InCuAgCo3 (P3m1) was studied in DFT-PBEsol, where its net moment equals 0.59 μB per atom. Within HSEsol, InMo4Se8 (F-43m) is found to have a net moment of 0.08 μB per atom.